Simulation summary

According to r²SCAN, SrZr(BO3)2 [R-3, no. 148] (temperature: 600 K) has a phonon thermal conductivity of 2.5 W/(m K), a κ_lat without phonon-isotope scattering of 2.5 W/(m K), a lattice thermal conductivity at a crystallite size of 100 nm of 2.2 W/(m K), a lattice thermal diffusivity of 0.85 mm²/s, a heat capacity at constant volume (Cv) of 2.88 MJ/(m³ K) and a heat-capacity-weighted anharmonic linewidth (% of frequency) of 4.8.

At the r²SCAN level, layered LiRhO2 (temperature: 300 K) shows an a-axis phonon thermal conductivity κph of 8.1 W/(m K), a κL along b of 8.1 W/(m K) and a κ_lat (c axis) of 2.8 W/(m K).

According to r²SCAN+U, the magnesium manganese tungsten oxide Mg2MnWO6 [R3, no. 146] (temperature: 300 K) has an a-axis phonon thermal conductivity κph of 6.1 W/(m K), a κL along b of 6.1 W/(m K) and a κ_lat (c axis) of 5.9 W/(m K).

According to r²SCAN, Mo5Ge3 [I4/mcm] (at 300 K) (remark: metallic, and in good metals electrons carry most of the heat; the lattice part leaves out scattering by electrons, so may be too high) has an a-axis phonon thermal conductivity κph of 7.2 W/(m K), a κL along b of 7.2 W/(m K) and a κ_lat (c axis) of 9.6 W/(m K).

At the r²SCAN level, intermetallic MoRu3 [P-6m2, no. 187] (temperature: 600 K) (remark: metallic, and in good metals electrons carry most of the heat; by r2SCAN, their part is 41 W/(m K) at 300 K; the lattice part leaves out scattering by electrons, so may be too high) shows an a-axis phonon thermal conductivity κph of 13 W/(m K), a κL along b of 13 W/(m K) and a κ_lat (c axis) of 8.5 W/(m K).

According to r²SCAN+U, the strontium vanadium molybdenum oxide SrVMoO6 [P1, no. 1] (temperature: 300 K) has a phonon thermal conductivity of 3.1 W/(m K), a κ_lat without phonon-isotope scattering of 3.1 W/(m K), a lattice thermal conductivity at a crystallite size of 100 nm of 2.5 W/(m K), a lattice thermal diffusivity of 1.3 mm²/s, a heat capacity at constant volume (Cv) of 2.30 MJ/(m³ K) and a heat-capacity-weighted anharmonic linewidth (% of frequency) of 3.6.

According to r²SCAN, the silver scandium zirconium sulfide Ag2Sc2ZrS6 [P-31m, no. 162] (temperature: 300 K) has an a-axis phonon thermal conductivity κph of 1.1 W/(m K), a κL along b of 1.1 W/(m K) and a κ_lat (c axis) of 0.56 W/(m K).

According to r²SCAN, the calcium palladium vanadium oxide CaPdVO5 [P-1, no. 2] (temperature: 300 K) has an a-axis phonon thermal conductivity κph of 3.1 W/(m K), a κL along b of 2.7 W/(m K) and a κ_lat (c axis) of 3.8 W/(m K).

At the r²SCAN level, Sr2CuO2Br [R-3m, no. 166] (temperature: 600 K) shows an a-axis phonon thermal conductivity κph of 2.4 W/(m K), a κL along b of 2.4 W/(m K) and a κ_lat (c axis) of 2.2 W/(m K).

At the r²SCAN level, ErAsSe [Pnma] (at 300 K) (remark: metallic, and in good metals electrons carry most of the heat; the lattice part leaves out scattering by electrons, so may be too high) shows an a-axis phonon thermal conductivity κph of 2.4 W/(m K), a κL along b of 7.7 W/(m K) and a κ_lat (c axis) of 6.8 W/(m K).

According to r²SCAN, the hafnium nickel ruthenium antimonide Hf2NiRuSb2 [I-42d, no. 122] (temperature: 300 K) has a phonon thermal conductivity of 12 W/(m K), a κ_lat without phonon-isotope scattering of 12 W/(m K), a lattice thermal conductivity at a crystallite size of 100 nm of 6.4 W/(m K), a lattice thermal diffusivity of 5.8 mm²/s, a heat capacity at constant volume (Cv) of 2.00 MJ/(m³ K) and a heat-capacity-weighted anharmonic linewidth (% of frequency) of 0.55.

At the r²SCAN level, M'-type YbTaO4 (temperature: 600 K) shows a phonon thermal conductivity of 3.3 W/(m K), a κ_lat without phonon-isotope scattering of 3.3 W/(m K), a lattice thermal conductivity at a crystallite size of 100 nm of 2.8 W/(m K), a lattice thermal diffusivity of 1.0 mm²/s, a heat capacity at constant volume (Cv) of 3.22 MJ/(m³ K) and a heat-capacity-weighted anharmonic linewidth (% of frequency) of 4.4.

According to r²SCAN+U, Zr2MoO6 [P-1] (at 600 K) has a phonon thermal conductivity of 8.4 W/(m K), a κ_lat without phonon-isotope scattering of 8.5 W/(m K), a lattice thermal conductivity at a crystallite size of 100 nm of 6.3 W/(m K), a lattice thermal diffusivity of 2.5 mm²/s, a heat capacity at constant volume (Cv) of 3.37 MJ/(m³ K) and a heat-capacity-weighted anharmonic linewidth (% of frequency) of 3.1.

At the r²SCAN level, black dioptase (CuSiO3) [R-3, no. 148] (temperature: 300 K) shows a phonon thermal conductivity of 7.5 W/(m K), a κ_lat without phonon-isotope scattering of 7.6 W/(m K), a lattice thermal conductivity at a crystallite size of 100 nm of 4.3 W/(m K), a lattice thermal diffusivity of 4.3 mm²/s, a heat capacity at constant volume (Cv) of 1.76 MJ/(m³ K) and a heat-capacity-weighted anharmonic linewidth (% of frequency) of 1.1.

According to r²SCAN, the calcium rhodium oxide Ca4RhO6 [R-3c, no. 167] (temperature: 300 K) has a phonon thermal conductivity of 4.5 W/(m K), a κ_lat without phonon-isotope scattering of 4.5 W/(m K), a lattice thermal conductivity at a crystallite size of 100 nm of 3.6 W/(m K), a lattice thermal diffusivity of 1.7 mm²/s, a heat capacity at constant volume (Cv) of 2.70 MJ/(m³ K) and a heat-capacity-weighted anharmonic linewidth (% of frequency) of 2.1.

At the r²SCAN+rVV10 level, RbPSe2S [Immm] (at 300 K) shows an a-axis phonon thermal conductivity κph of 0.63 W/(m K), a κL along b of 0.30 W/(m K) and a κ_lat (c axis) of 0.44 W/(m K).